DFT results

Compound; System; Functional; Remark; Result
bare (111) surface of cubic bixbyite Y2O3; "O atom (in C2H3O2; bonded to C, and to 2 Y of the surface) of reacted acetic acid (split into C2H3O2 (on Y) and H (on O)), coverage = 0.52/nm2"; r²SCAN on r²SCAN+rVV10 geometries; other products may be lower; "Bader charge of O (ground state) -1.33 e; Bader charge of O (with the core hole, counting its charge) -0.76 e; adsorbate's gain of Bader electrons with the core hole (which overstates the charge transfer) 0.15"
Al2O3/cation-terminated In0.5Ga0.5As(001); mean line of the regular In atoms inside the In0.5Ga0.5As in a stack; r²SCAN ΔSCF on HSE06 geometries; "one small model of the interface; the alloy is an ordered stand-in"; difference of the In 3d binding energy from that of gaseous InCl3 (the solid's counted from the valence band maximum of In0.5Ga0.5As, and the gas's from the vacuum level) -9.23 eV
the aqueous reaction CH3C(O)OOH + Si(SiH3)4 → CH3COOH + Si(SiH3)3(OSiH3); undissociated molecules at 1 mol/L in pure water, no explicit solvent; DLPNO-CCSD(T)/CBS//B3LYP-D4 plus ωB97M-V/SMD solvation; checked against only a few measurements; Gibbs energy of reaction at 25 °C -472.4 kJ/mol
dissociation of adsorbed CH2CHCH2 into adsorbed CH2CHCH and H on Ir(111); -; r²SCAN+rVV10//rev-vdW-DF2; not checked against measurements; reaction energy (each species adsorbed separately) -0.18 eV